Computed values

* RbAgPu₂S₄ (space group Cmcm): r2SCAN+rVV10 Pu-site μ_spin magnitude (incl. SOC) 4.57 μB, total spin magnetization with SOC 9.72 μB per formula unit
* Y₃Ni₈Cu (space group R3m): DFT-r2SCAN E_f -0.31 eV atom⁻¹
* ZnInVCl6 (space group C2): r2SCAN+U+rVV10 conduction-band effective mass at 5° from [101] 0.97 m_e, conduction-band effective mass at 9° from [10−1] 5.5 m_e, electron effective mass me* along the b direction 5.5 m_e
* LaAu2Ga2 (space group I4/mmm): DFT-r2SCAN ε1 at 633 nm -9.1, imaginary permittivity ε″ at 633 nm 16
* Ba₃MgAu (space group C2/m): DFT-r2SCAN 5p orbital population per Ba atom (occupied states) 6.0, occupied Ba 5p band center relative to the Fermi level -14.54 eV, 5d orbital population per Au atom (occupied states) 9.8, occupied Au 5d band center relative to the Fermi level -4.68 eV
* Y₂MnNi₃Ga₄ (space group P-4m2): DFT-r2SCAN 4s orbital population per Ga atom (occupied states) 1.2, occupied Ga 4s band center relative to the Fermi level -6.75 eV, 4p orbital population per Ga atom (occupied states) 2.5, occupied Ga 4p band center relative to the Fermi level -2.79 eV
* Zr₂Ir₃Ga (space group P6₃/mmc): DFT-r2SCAN E_f -0.86 eV atom⁻¹
* VRuRhZn (space group F-43m): DFT-r2SCAN abs. cross section per particle volume (small sphere in water, 400–700 nm) 5.9 μm²/μm³, abs. cross section per particle volume (small sphere in water, 700–1350 nm) 1.8 μm²/μm³
* LaPdGe₃ (space group I4mm): DFT-r2SCAN 4s orbital population per Ge atom (occupied states) 1.4, occupied Ge 4s band center relative to the Fermi level -8.61 eV, 4p orbital population per Ge atom (occupied states) 2.6, occupied Ge 4p band center relative to the Fermi level -3.54 eV
* CaMg2Au2Al2 (space group R-3m): DFT-r2SCAN average net Bader charge per Ca atom 1.42 e, average net Bader charge per Mg atom 1.53 e, average net Bader charge per Au atom -3.38 e, average net Bader charge per Al atom 1.13 e
* MnIrZn₄ (space group Cmcm): DFT-r2SCAN Mn 3d contribution to N(EF) in states per eV per Mn atom 0.31, Ir 5d contribution to N(EF) in states per eV per Ir atom 0.33, Zn 3d contribution to N(EF) in states per eV per Zn atom 0.006
* BaLaAuSe3 (space group P21/m): r2SCAN+rVV10 average volume per atom 29.5 Å3/atom
* La₂MgPd₃Zn₄ (space group P-4m2): DFT-r2SCAN Pd–Zn nearest-neighbor distance 2.59 angstrom, Mg–Zn nearest-neighbor distance 2.66 angstrom, La–Pd nearest-neighbor distance 3.14 angstrom
* Ba₃CaU₂O₉ (space group P-3m1): r2SCAN+U hole effective mass along [001] 47 m_e
* La2CuGaS5 (space group Cmc21): DFT-r2SCAN electron mass parallel to the a-axis 0.31 m_e, electron effective mass along c 1.4 m_e, electron effective mass me* along the b direction 36 m_e
* LaCrAl₅ (space group P4/mmm): DFT-r2SCAN 5d orbital population per La atom (occupied states) 2.9, occupied La 5d band center relative to the Fermi level -2.42 eV, 4f orbital population per La atom (occupied states) 0.1, occupied La 4f band center relative to the Fermi level -1.37 eV, 3d orbital population per Cr atom (occupied states) 5.2, occupied Cr 3d band center relative to the Fermi level -2.03 eV